First-principles data

Ba1 Ge2 Ni1 Ru1 [I$\bar{4}$m2, no. 119] was studied in HSE06 hybrid DFT, where its theoretical energy band gap equals 0.00 eV.
delta-AuSn (under uniaxial strain of +3% in the [1$\bar{1}$00] direction) was studied in TM, where its DOS near E$_F$ (about ±0.2 eV) equals 0.345 states/eV per atom, its avg. Fermi velocity v$_F$ equals 11.02 10⁵ m/s, its total energy per atom referenced to zero strain equals 0.232 meV atom⁻¹ and its uniaxial tensile stress (negative in compression) equals 0.695 GPa.
Within DFT (PBEsol), C1 Si6 Sn3 [Imm2, no. 44] (pressure: 4 GPa) (remark: without LO-TO splitting) is found to have a highest-frequency Γ mode without LO–TO splitting of 517 1/cm.
AgYAl [P63/mmc] (on the lattice of MgYAl) was studied in HSE06 hybrid DFT, where its DOS near E$_F$ (about ±0.2 eV) equals 0.585 states/eV per atom.